Simulation summary

When the isolated neutral Ir–Au diatomic system (lowest electronic state found, relative to the separated-atom limit) is calculated with scalar-relativistic ωB97M-V (remark: not checked against measurements; lacks spin-orbit coupling, which matters here), the interaction energy at a separation of 1.2 Å is 130.7 eV, the interaction energy at a separation of 1.3 Å is 83.49 eV, the interaction energy at a separation of 1.4 Å is 53.11 eV, the interaction energy at a separation of 1.5 Å is 33.48 eV, the interaction energy at a separation of 1.6 Å is 20.81 eV and the interaction energy at a separation of 1.8 Å is 7.204 eV.

When MoO2Cl2 adsorbed on a full inhibitor layer of 3-hexyne (bound by hexyne → C6H9* + ½ H2; 3.3 per nm²) on Mo(110) (clean surface) (1.54 nm² periodic slab model) is calculated with transition-state theory on rev-vdW-DF2//r2SCAN+rVV10 (remark: not checked against measurements; the adsorbed precursor is ionized, so this holds only at about one per cell; with estimated vibrations), the log10 of the rate constant for non-dissociative desorption in s⁻¹ at 250 °C is 12.4.

We ran DD-r2SCAN on the Ge-vacancy pair (GeGa–VGa) in alpha-gallium(III) nitride (most stable geometry for each charge state) (remark: not checked against measurements) and found that its minimum eigenvalue of the elastic dipole tensor P(q = -1), electron chemical potential at the VBM (positive for a defect that expands the host) is 0.0 eV, its middle of the three eigenvalues of the elastic dipole P, charge state q = -1, Fermi level pinned at the VBM, P > 0 for expansion is 2.3 eV and its highest elastic dipole principal value for the defect with charge -1, Fermi level at the top of the valence band (expansion positive) is 2.4 eV.

When the gas-phase ion-pair formation e⁻ + Y(EtCp)3 → Y(EtCp)2⁺ (rearranged) + EtCp⁻ + e⁻ is calculated with ωB97M-V//ωB97X-D3(BJ) (remark: not checked against measurements), the thermochemical threshold at 0 K is 6.68 eV.

When the reaction FC6H4NH2 → C6H5FN* + H* (by N-H scission, opening one of the surface's Si-O bonds) on a-SiO₂ (4.1 OH/nm²) (1.45 nm² supercell, gas pressure 10 Pa) is calculated with transition-state theory on r2SCAN+rVV10 (remark: this method missed its lab check on sticking probabilities; one patch of a glass that a learned potential made; the slab has a lower form; with estimated vibrations), the log10 of the prefactor of the reaction from the adsorbed state in s⁻¹ at 250 °C is 12.7 and the common logarithm of the forward reaction rate coefficient (per second, from the adsorbed state) at 250 °C is -4.6.

When a Zn atom (neighbours O at 1.85, 1.88 and 1.89 Å; nearest metal Zn at 2.73 Å; 2.55 Å from the defect) at an O vacancy holding two H (charge +1; as H2; the missing O was bonded to 1 Ga and 2 Zn; nearest metals Ga at 1.8 Å, Zn at 2.6 Å, Zn at 2.8 Å, In at 3.1 Å and Ga at 3.7 Å) in InGaZnO₄ in a low-density amorphous state at 4.75 g/cm³ is calculated with r²SCAN (remark: not checked against measurements; a learned potential made the glass; the structure isn't a minimum in HSE06; the isotropic part lacks core polarization; this form is never the stable one in HSE06), the a_iso(⁶⁷Zn) is -2.3 MHz, the ⁶⁷Zn hyperfine coupling A_xx (smallest-magnitude principal value) is 0.4 MHz, the zinc-67 principal hyperfine parameter A of intermediate magnitude is -2.5 MHz and the ⁶⁷Zn hyperfine tensor eigenvalue of greatest magnitude is -4.6 MHz.

When gaseous SnF3 (name: tin trifluoride) is calculated with B2GP-PLYP-D3(BJ)//ωB97X-D3(BJ) (remark: not checked against measurements), the VIE is 11.21 eV, the adiabatic ionization potential is 10.16 eV, the vertical electron affinity (VEA) is 3.55 eV, the adiabatic electron affinity is 4.19 eV and the E(neutral) − E(anion) at the anion's equilibrium geometry is 4.67 eV.

When the reaction 1/2 Cl2(g) → Cl(surface) on β-Si₃N₄(10-10) slab, initially unpassivated, carrying adsorbed chlorine at an areal density of 3.0 atoms/nm² (in-plane supercell area: 1.32 nm2) is calculated with rev-vdW-DF2//r2SCAN+rVV10 (remark: not checked against measurements; a rebuilt layer, which a real surface needn't reach), the coverage-averaged reaction energy, 0 → this coverage is -3.03 eV and the mean reaction energy between 1.5 nm⁻² and this coverage is -2.94 eV.

We ran ωB97M-V/SMD//B3LYP-D4 with no outer waters on the aqueous conversion of [Zn(C2H3N3)(H2O)5]²⁺ (octahedral, singlet, ligand bound by 1 ring N, protonated at ring N) to [Zn(C2H3N3)(H2O)4]²⁺ (trigonal bipyramidal, singlet, ligand bound by 1 ring N, protonated at ring N) (balanced by liquid water; ligand, in any protonation state: 1,2,4-triazole) (remark: not checked against measurements) and found that its standard Gibbs energy change at 25 °C is 13.0 kJ mol⁻¹.

When polar orthorhombic HfO₂ (space group Pca2_1) with 6.25% of the cations replaced by Y and 6.25% by Nb ((001) film, -2% biaxial strain, Hf₂₈Y₂Nb₂O₆₄ SQS cell, single domain, axis 1 = long axis, axis 3 ∥ P (fluorite reference)) is calculated with r²SCAN (remark: not checked against measurements), the elastic constant C44 is 96 GPa, the elastic constant C55 is 102 GPa and the elastic constant C66 is 150 GPa.

When Fe on Ti's site in rutile TiO2 in P42/mnm (charge +2, spin 2, about Cs symmetry, nucleus: Ti with 6 O at 1.86 to 2.08 Å, 2.98 Å from the atom with the most spin) is calculated with HSE06 (remark: hardly checked against measurements for such a metal), the principal titanium-47 hyperfine parameter closest to zero is -1.40 MHz, the ⁴⁷Ti principal hyperfine coupling constant (intermediate in magnitude) is -1.63 MHz, the principal titanium-47 hyperfine parameter of greatest magnitude is -2.77 MHz and the core-polarization contribution to the ⁴⁷Ti isotropic hyperfine coupling is -0.13 MHz.

When monoclinic (P21/c) HfO2 with Mn on 9.38% of the cation sites and compensating vacancies on 4.69% of the O sites (stress-free, one quasi-random Hf29Mn3O61 cell) is calculated with r2SCAN+rVV10, the mean net Bader charge of Mn is 1.52 e, the mean net Bader charge of Hf is 2.71 e and the mean net Bader charge of O is -1.36 e.

When the reaction GeH4(g) → GeH3* + H* (dissociative adsorption) at the two atoms of one dimer (bare Ge and bare Ge) on 2×1-reconstructed clean Ge(001) (2.56 nm² simulation cell) is calculated with r2SCAN+rVV10 (remark: this method missed its lab check on barriers), the forward reaction barrier from the adsorbed state is 0.62 eV, the saddle-point energy relative to the separated reactants is 0.22 eV, the reverse activation energy is 1.85 eV and the overall reaction barrier, maximum energy rise from any state to a subsequent state is 0.62 eV.

When the δ-Ni₂Si(100) slab in which one Si atom 3.1 Å below the Ni-terminated surface is replaced by Al (unit cell with b < a < c) is calculated with BEEF-vdW on rescaled rev-vdW-DF2 geometries (remark: the same calculation in rev-vdW-DF2 missed its lab check on pure metals), the E_seg (vs. equivalent site 3.5 Å deep, negative when this site is preferred) is 0.07 eV.

We ran RPBE on the Σ21 (541)[-111] symmetric tilt grain boundary in bcc Nb (remark: not checked against measurements; may depend on the cell's size) and found that its work of separation is 3.27 J/m2.

When the fragmentation of adsorbed SiClCH₃ into CH₃ and SiCl adspecies on Si-terminated TiSi₂(111), Strukturbericht C54 is calculated with RPBE//rev-vdW-DF2, the E_TS − E_IS, with the adsorbed reactant as initial state is 1.27 eV.

We ran rev-vdW-DF2//r2SCAN+rVV10 on the reaction H* + H* → H2(g) (recombinative desorption) at neighbouring atoms of two dimers in one row (Si-H and Si-H) on (001)-(2×1) surface of Ge with a Si surface layer one atom thick, clean away from the reaction site (2.56 nm² simulation cell) (remark: not checked against measurements; a bare dimer is flat rather than buckled in some state; a state with two lone dangling bonds may have a lower, spin-polarized form) and found that its reaction energy to the separated products is 1.42 eV and its ΔE(ads. products), pre-desorption reaction energy is 1.82 eV.

When a free-standing fluorite (Fm-3m) CeO₂(100) slab with 6 cation layers (H₂O coverage of 1 per 29 Å² on each side) is calculated with one-shot HSE06 on r2SCAN+rVV10 orbitals and geometries (remark: not checked against measurements; sensitive to the arrangement of H; one-shot gaps come out too wide in this compound; the k-mesh can miss a band edge), the electron affinity (EA) based on the bulk conduction band edge, averaged over the top and bottom surfaces is 2.79 eV.

We ran RPBE//rev-vdW-DF2 on atomic I adsorbed on Ru/Si-terminated CsCl-type RuSi(110) precovered with 2.9 Me-amd per nm² (1.7 nm² cell, Me-amd: N,N'-dimethylacetamidinate) (remark: the same calculation in rev-vdW-DF2 missed its lab check on clean surfaces; the layer rearranges into a higher form than its reference, and a lower one may exist; the clean surface's cell may differ in width) and found that its change in adsorption energy relative to the clean surface (positive = weaker binding) is 0.60 eV.

When the gas-phase reaction Ba(OtBu)2 → Ba(OtBu) + OtBu is calculated with PBE0-D3(BJ) (remark: not checked against measurements), the bond dissociation enthalpy, ΔH_298 is 374.0 kJ mol⁻¹ and the entropy change of the reaction at 298 K and 1 bar is 146 J/(mol K).

When hexagonal Al₅W in P6₃22, hexagonal ((0001) surface orientation, in-plane transport direction orthogonal to [11-20], no grain boundaries, purely diffuse surface scattering) is calculated with r2SCAN + a Boltzmann size-effect model (remark: not checked against measurements; its bulk resistivity comes from a calculation that missed its lab check), the square-wire resistivity at 295 K and 5 nm linewidth is 58.4 μΩ·cm, the square-wire resistivity at 295 K and 10 nm linewidth is 33.9 μΩ·cm and the square-wire resistivity at 295 K and 20 nm linewidth is 21.5 μΩ·cm.

We ran r2SCAN+rVV10 on wurtzite AlN with Ca on 16.7% of the cation sites and V on 8.33% of the cation sites (stress-free, one quasi-random Al36Ca8V4N48 cell) and found that its volume/cation is 22.85 Å^3, its axial ratio is 1.584 and its internal parameter u averaged over the cell is 0.3841.

We ran r2SCAN+rVV10 with PBEsol's Born charges and ε∞ on perovskite-type SrTiO₃ in which zirconium replaces 1 of the titanium atoms in 4 formula units (coherent epitaxial (001) film on SrRuO₃, P4 symmetry, pseudocubic a ≤ b, single-domain state at 0 K and constant strain) (remark: this method missed its lab check; functionals give different space groups; for one orientation of the dopants; the cell is polar, so this may be a frozen ferroelectric's response; r2SCAN+rVV10 missed a lab check of how strain shifts anatase's soft mode; omits the quantum motion that keeps real SrTiO3 non-polar) and found that its induced out-of-plane polarisation at a field of 1 MV/cm, in the softer sense is 3.88 μC/cm² and its dielectric energy storage density under 1 MV/cm perpendicular to the film for the softer field sign is 1.98 J/cm³.

We ran ωB97M-V without VV10//ωB97X-D3(BJ) on gaseous GeMeCl3 (name: trichloro(methyl)germane) (remark: not checked against measurements) and found that its isotropic static electronic polarizability is 12.5 Å^3.